* a-InGaZnO (In:Ga:Zn = 4:2:3), O atom (bonded to 2 In and 1 Zn; 2.79 Å from the defect) at an O vacancy (charge +2; the missing O was bonded to 2 In and 2 Zn; nearest metals Zn at 2.3 Å, In at 2.5 Å, Zn at 2.6 Å, In at 3.1 Å and In at 3.3 Å): HSE06 on r2SCAN geometries (remark: such values missed their lab check; a learned potential made the glass) C_Q(¹⁷O) 6.31 MHz
* amorphous InGaZnO4 of low density (5.24 g/cm³), O atom (bonded to 2 In and 2 Zn; 3.83 Å from the defect) at an O vacancy (charge +2; the missing O was bonded to 2 In and 2 Zn; nearest metals In at 2.0 Å, Zn at 2.2 Å, Zn at 2.3 Å, Ga at 3.4 Å and Ga at 3.8 Å): r2SCAN (remark: such values missed their lab check; a learned potential made the glass; includes a lasting rearrangement of the glass; the sign means little, as η is near 1) C_Q(¹⁷O) -2.02 MHz, electric field gradient asymmetry parameter 0.94
* amorphous In-Ga-Zn oxide (In:Ga:Zn = 3:1:1), O atom (bonded to 1 In, 1 Ga and 1 Zn; 3.30 Å from the defect) at an O vacancy holding one H (charge -1; as H on metal; the missing O was bonded to 2 In and 2 Zn; nearest metals Zn at 2.0 Å, In at 2.3 Å, In at 2.4 Å, Ga at 2.5 Å and Zn at 2.6 Å): r2SCAN (remark: such values missed their lab check; a learned potential made the glass; it may ionize in a larger cell; metals trap two of the electrons, and in HSE06 such forms are almost never as stable as charge +1) C_Q(¹⁷O) 4.21 MHz, electric field gradient asymmetry parameter 0.12
* amorphous In-Ga-Zn oxide (In:Ga:Zn = 5:1:6), O atom (bonded to 1 Ga and 3 Zn; 3.48 Å from the defect) at interstitial H (charge +1; as a hydroxyl; nearest metals Zn at 2.3 Å, Zn at 2.5 Å, In at 2.5 Å, In at 2.7 Å and In at 2.9 Å): r2SCAN (remark: such values missed their lab check; a learned potential made the glass) C_Q(¹⁷O) -3.29 MHz, electric field gradient asymmetry parameter 0.57
* amorphous In-Zn-O with In:Zn = 2:1, O atom (bonded to 3 In and 1 Zn; 3.38 Å from the defect) at interstitial H (charge -1; as a hydroxyl; nearest metals In at 2.5 Å, Zn at 2.6 Å, In at 2.7 Å, In at 2.9 Å and In at 2.9 Å): r2SCAN (remark: such values missed their lab check; a learned potential made the glass; it may ionize in a larger cell; metals trap two of the electrons, and in HSE06 such forms are almost never as stable as charge +1; includes a lasting rearrangement of the glass) C_Q(¹⁷O) 3.92 MHz, electric field gradient asymmetry parameter 0.12
* a-InGaZnO (In:Ga:Zn = 2:1:1), O atom (bonded to 2 In and 1 Ga at 1.91 to 2.09 Å), no defects, quench #1: r2SCAN (remark: such values missed their lab check; a learned potential made the glass) C_Q(¹⁷O) 4.45 MHz, electric field gradient asymmetry parameter 0.41
* amorphous In-Ga oxide (In:Ga = 1:5), O atom (bonded to 2 In and 2 Ga at 1.96 to 2.32 Å), defect-free, quenched sample 1: HSE06 on r2SCAN geometries (remark: such values missed their lab check; a learned potential made the glass) C_Q(¹⁷O) 1.31 MHz
* amorphous Ga-Zn-O with Ga:Zn = 2:1, O atom (bonded to 1 Ga and 2 Zn; 3.01 Å from the defect) at an O vacancy (charge 0; the missing O was bonded to 3 Ga; nearest metals Ga at 1.4 Å, Ga at 1.6 Å, Ga at 2.3 Å, Zn at 3.2 Å and Ga at 3.3 Å): LAK on r2SCAN geometries (remark: such values missed their lab check; a learned potential made the glass) C_Q(¹⁷O) -4.33 MHz
* a-InGaZnO (In:Ga:Zn = 4:1:1), O atom (bonded to 2 In and 2 Ga at 1.88 to 2.63 Å), no defects, quench #2: LAK on r2SCAN geometries (remark: such values missed their lab check; a learned potential made the glass) C_Q(¹⁷O) 3.89 MHz
* amorphous In-Zn oxide (In:Zn = 5:1), O atom (bonded to 3 In; 3.40 Å from the defect) at an O vacancy holding one H (charge -1; as H on metal; the missing O was bonded to 3 In; nearest metals In at 1.9 Å, In at 2.0 Å, In at 2.4 Å, In at 2.7 Å and Zn at 4.0 Å): LAK on r2SCAN geometries (remark: such values missed their lab check; a learned potential made the glass; the structure isn't a minimum in HSE06; it may ionize in a larger cell; metals trap two of the electrons, and in HSE06 such forms are almost never as stable as charge +1) C_Q(¹⁷O) 5.67 MHz
* amorphous In-Ga-O with In:Ga = 3:1, O atom (bonded to 4 In at 2.17 to 2.35 Å), no defects, quench #3: r2SCAN (remark: such values missed their lab check; a learned potential made the glass) C_Q(¹⁷O) 2.42 MHz, electric field gradient asymmetry parameter 0.38
* amorphous In-Ga-Zn oxide (In:Ga:Zn = 1:4:1), O atom (bonded to 3 Ga at 1.86 to 1.99 Å), defect-free, quenched sample 1: r2SCAN with semicore states (remark: such values missed their lab check; a learned potential made the glass) C_Q(¹⁷O) 6.32 MHz
* glassy In2O3, O atom (bonded to 4 In at 2.08 to 2.54 Å), no defects, quench #2: r2SCAN with semicore states (remark: such values missed their lab check; a learned potential made the glass) C_Q(¹⁷O) -2.59 MHz
* amorphous In-Ga-Zn oxide (In:Ga:Zn = 1:3:2), O atom (bonded to 1 In, 2 Ga and 1 Zn; to 1 In, 1 Ga and 1 Zn without the defect; 2.45 Å from the defect) at interstitial H (charge -1; as H on metal; nearest metals Zn at 1.8 Å, In at 1.9 Å, Ga at 2.7 Å, In at 3.2 Å and Ga at 3.2 Å): HSE06 on r2SCAN geometries (remark: such values missed their lab check; a learned potential made the glass; usually not the lowest form at this charge) C_Q(¹⁷O) -1.53 MHz
* amorphous In-Zn-O with In:Zn = 1:3, O atom (bonded to 1 In and 3 Zn; 3.39 Å from the defect) at an O vacancy holding one H (charge -1; as H on metal; the missing O was bonded to 1 In and 3 Zn; nearest metals Zn at 2.0 Å, Zn at 2.1 Å, Zn at 2.4 Å, In at 2.5 Å and Zn at 3.1 Å): HSE06 on r2SCAN geometries (remark: such values missed their lab check; a learned potential made the glass; it may ionize in a larger cell; metals trap two of the electrons, and in HSE06 such forms are almost never as stable as charge +1; includes a lasting rearrangement of the glass) C_Q(¹⁷O) 2.40 MHz
* a-InGaZnO (In:Ga:Zn = 5:1:3), O atom (bonded to 2 In, 1 Ga and 1 Zn; 2.76 Å from the defect) at an O vacancy holding two H (charge 0; as two H on metals; the missing O was bonded to 3 In and 1 Ga; nearest metals Ga at 1.9 Å, In at 2.3 Å, In at 2.3 Å, In at 2.4 Å and In at 3.5 Å): r2SCAN (remark: such values missed their lab check; a learned potential made the glass) C_Q(¹⁷O) 1.97 MHz, electric field gradient asymmetry parameter 0.13
* amorphous In-Ga oxide (In:Ga = 1:1), O atom (bonded to 2 In and 1 Ga at 1.83 to 2.13 Å), defect-free, quenched sample 3: LAK on r2SCAN geometries (remark: such values missed their lab check; a learned potential made the glass) C_Q(¹⁷O) 5.01 MHz
* a-InGaZnO (In:Ga:Zn = 1:1:4), O atom (bonded to 1 In and 3 Zn; 3.63 Å from the defect) at an O vacancy (charge +2; the missing O was bonded to 1 In, 1 Ga and 1 Zn; nearest metals In at 2.3 Å, Zn at 2.5 Å, Ga at 2.7 Å, In at 3.4 Å and In at 3.5 Å): r2SCAN (remark: such values missed their lab check; a learned potential made the glass) C_Q(¹⁷O) 2.94 MHz, electric field gradient asymmetry parameter 0.36
* amorphous In-Zn-O with In:Zn = 1:1, O atom (bonded to 4 Zn at 1.94 to 1.97 Å), no defects, quench #1: HSE06 on r2SCAN geometries (remark: such values missed their lab check; a learned potential made the glass) C_Q(¹⁷O) 2.00 MHz
* a-InGaZnO (In:Ga:Zn = 10:1:1), O atom (bonded to 3 In; to 4 In without the defect; 3.17 Å from the defect) at an O vacancy (charge 0; the missing O was bonded to 3 In; nearest metals In at 1.8 Å, In at 2.3 Å, In at 2.3 Å, In at 3.1 Å and In at 3.6 Å): LAK on r2SCAN geometries (remark: such values missed their lab check; a learned potential made the glass; it may ionize in a larger cell) C_Q(¹⁷O) 2.37 MHz
* amorphous Ga-Zn oxide (Ga:Zn = 1:1), O atom (bonded to 1 Ga and 3 Zn at 1.89 to 2.06 Å), defect-free, quenched sample 1: LAK on r2SCAN geometries (remark: such values missed their lab check; a learned potential made the glass) C_Q(¹⁷O) 1.67 MHz
* a-InGaZnO (In:Ga:Zn = 3:2:1), O atom (bonded to 2 In and 1 Ga; 3.26 Å from the defect) at an O vacancy holding one H (charge +1; as H on metal; the missing O was bonded to 3 In and 1 Ga; nearest metals In at 1.9 Å, In at 2.2 Å, In at 2.6 Å, Ga at 2.7 Å and In at 3.8 Å): LAK on r2SCAN geometries (remark: such values missed their lab check; a learned potential made the glass) C_Q(¹⁷O) 5.71 MHz
* a-InGaZnO (In:Ga:Zn = 1:3:6), O atom (bonded to 1 In, 1 Ga and 2 Zn; 3.22 Å from the defect) at an O vacancy holding two H (charge +2; as one H on metal and a hydroxyl; the missing O was bonded to 1 Ga and 3 Zn; nearest metals Ga at 1.8 Å, Zn at 2.1 Å, Zn at 2.3 Å, Zn at 2.8 Å and Zn at 3.3 Å): r2SCAN (remark: such values missed their lab check; a learned potential made the glass; the structure isn't a minimum in HSE06) C_Q(¹⁷O) -2.99 MHz, electric field gradient asymmetry parameter 0.24
* amorphous In-Ga-O with In:Ga = 1:2, O atom (neighbours Ga at 1.83 Å (which has 4 O), Ga at 1.89 Å (4 O), Ga at 1.97 Å (5 O); 2.29 Å from the defect) at an O vacancy holding one H (charge +1; as H on metal; the missing O was bonded to 4 Ga; nearest metals Ga at 1.8 Å, Ga at 2.0 Å, Ga at 2.2 Å, Ga at 2.2 Å and Ga at 3.3 Å): HSE06 on r2SCAN geometries (remark: such values missed their lab check; a learned potential made the glass) C_Q(¹⁷O) 5.59 MHz, electric field gradient asymmetry parameter 0.24
* a-InGaZnO (In:Ga:Zn = 1:1:2), O atom (bonded to 2 Ga and 1 Zn at 1.79 to 2.11 Å), no defects, quench #6: r2SCAN with semicore states (remark: such values missed their lab check; a learned potential made the glass) C_Q(¹⁷O) -6.24 MHz
* amorphous In-Zn oxide (In:Zn = 1:5), O atom (bonded to 3 In and 1 Zn; 2.66 Å from the defect) at an O vacancy holding two H (charge 0; as two H on metals; the missing O was bonded to 1 In and 3 Zn; nearest metals Zn at 2.0 Å, Zn at 2.1 Å, In at 2.4 Å, Zn at 2.6 Å and Zn at 2.6 Å): r2SCAN (remark: such values missed their lab check; a learned potential made the glass) C_Q(¹⁷O) 2.91 MHz, electric field gradient asymmetry parameter 0.47
* a-InGaZnO (In:Ga:Zn = 2:1:2), O atom (bonded to 3 In; 2.91 Å from the defect) at an O vacancy holding two H (charge +2; as one H on metal and a hydroxyl; the missing O was bonded to 3 In and 1 Ga; nearest metals Ga at 1.8 Å, In at 2.3 Å, In at 2.5 Å, In at 2.5 Å and Ga at 3.6 Å): LAK on r2SCAN geometries (remark: such values missed their lab check; a learned potential made the glass) C_Q(¹⁷O) 4.66 MHz
* a-InGaZnO (In:Ga:Zn = 2:2:1), O atom (bonded to 3 Ga at 1.85 to 1.99 Å) (the lower in coupling of 2 such), no defects, quench #7: LAK on r2SCAN geometries (remark: such values missed their lab check; a learned potential made the glass) C_Q(¹⁷O) 3.88 MHz
* a-InGaZnO (In:Ga:Zn = 2:1:3), O atom (bonded to 2 In, 1 Ga and 1 Zn; 3.65 Å from the defect) at interstitial H (charge -1; as a hydroxyl; nearest metals Ga at 2.4 Å, Zn at 2.5 Å, Zn at 2.5 Å, In at 2.5 Å and Zn at 2.6 Å): LAK on r2SCAN geometries (remark: such values missed their lab check; a learned potential made the glass; it may ionize in a larger cell; metals trap two of the electrons, and in HSE06 such forms are almost never as stable as charge +1; includes a lasting rearrangement of the glass) C_Q(¹⁷O) 2.63 MHz
* a-InGaZnO (In:Ga:Zn = 1:2:1), O atom (bonded to 2 Ga and 1 Zn; to 1 In, 2 Ga and 1 Zn without the defect; 3.04 Å from the defect) at interstitial H (charge -1; as H on metal; nearest metals Zn at 1.6 Å, In at 1.9 Å, Ga at 2.8 Å, In at 2.9 Å and In at 2.9 Å): r2SCAN (remark: such values missed their lab check; a learned potential made the glass; usually not the lowest form at this charge) C_Q(¹⁷O) 4.44 MHz, electric field gradient asymmetry parameter 0.42